First-principles data

Q: What does r2SCAN give for Mg2ZnO3 (P-3m1, trigonal) (+1.6% uniaxial strain along [1-100], other dimensions held)?
A: The hole mass (harmonic mean over directions) is 1.161 m_e, the energy relative to the unstrained cell is 2.327 meV/atom and the uniaxial stress, positive in tension is 5.177 GPa.

Q: What does PBE give for HgMg2STe2 (P3m1) (remark: doubtful: the gap is so narrow that the bands may be inverted)?
A: The hole mass (harmonic mean over directions) is 0.137 m_e.

Task: estimate the r2SCAN+rVV10 result for SnSi3O8 (P3m1) (on the lattice of GeSi3O8) (remark: doubtful).
Answer: hole mass (harmonic mean over directions) 2.182 m_e

Task: estimate the LDA result for ZnGeO2 (P4mm, tetragonal) (on the lattice of SnGeO2) (remark: doubtful).
Answer: hole mass (harmonic mean over directions) 0.944 m_e

Q: What does AM05 give for GaAl2B3N6 (P3m1, trigonal)?
A: The hole mass (harmonic mean over directions) is 0.714 m_e.

Q: What does LDA give for AlSc6InN8 (C2/m, monoclinic)?
A: The hole mass (harmonic mean over directions) is 0.345 m_e.

Task: estimate the PBE result for KSc2AgTe4 (P2/m, monoclinic).
Answer: hole mass (harmonic mean over directions) 0.245 m_e

Q: What does SCAN give for In2O3 (Pbcn, orthorhombic) (+1.5% biaxial strain in the (001) plane, other dimensions held) (remark: doubtful)?
A: The hole mass (harmonic mean over directions) is 2.268 m_e.

Task: estimate the r2SCAN result for MgZn3O4 (Pm, monoclinic) (+0.75% biaxial strain in the (010) plane).
Answer: hole mass (harmonic mean over directions) 0.766 m_e, energy relative to the unstrained cell 0.926 meV/atom and mean in-plane stress, positive in tension 1.756 GPa

Q: What does optB88-vdW give for β-NaS (P63/mmc) (at 6 GPa) (remark: doubtful)?
A: The hole mass (harmonic mean over directions) is 0.876 m_e.

Task: estimate the r2SCAN result for pyrochlore Y2Zr2O7 (-0.8% biaxial strain in the (001) plane) (remark: doubtful).
Answer: hole mass (harmonic mean over directions) 1.269 m_e

Task: estimate the PBE result for Ga2AlAs3 (Imm2, orthorhombic).
Answer: hole mass (harmonic mean over directions) 0.107 m_e